gaseous SnH2(CF3), name: dihydrido(trifluoromethyl)tin by ωB97M-V without VV10//ωB97X-D3(BJ) (remark: not checked against measurements) => mean static electronic polarizability 8.84 Å³